First-principles data

GGA-PBEsol run on CoPtPd5 (space group R3m) finished: density of states within about 0.2 eV of the Fermi level = 1.452 states/eV per atom, spin polarisation near the Fermi level = -22.10 %, largest spin moment on one atom = 2.051 μB
GGA-PBEsol run on PtCu6In (space group P-6m2), at 2.5 GPa finished: density of states within about 0.2 eV of the Fermi level = 0.338 states/eV per atom
WC run on AuGeSb (space group F-43m), +3% uniaxial strain along [110] finished: density of states within about 0.2 eV of the Fermi level = 0.289 states/eV per atom, mean Fermi velocity = 7.834 10⁵ m/s
TPSS run on VMo2 (space group I4/mmm) finished: density of states within about 0.2 eV of the Fermi level = 0.520 states/eV per atom, mean Fermi velocity = 6.820 10⁵ m/s
r²SCAN run on Mn2FePtCo2 (space group P4mm) (remark: doubtful) finished: density of states within about 0.2 eV of the Fermi level = 0.765 states/eV per atom, spin polarisation near the Fermi level = -10.99 %, largest spin moment on one atom = 3.722 μB
optB88-vdW run on TiNbGe2Si2 (space group C2) finished: density of states within about 0.2 eV of the Fermi level = 0.345 states/eV per atom
SCAN run on NbO (space group Pm-3m), +1.5% uniaxial strain along [111], other dimensions held finished: density of states within about 0.2 eV of the Fermi level = 0.336 states/eV per atom
LDA run on MoCuO4 (space group Cmmm) finished: density of states within about 0.2 eV of the Fermi level = 0.392 states/eV per atom, largest spin moment on one atom = 0.000 μB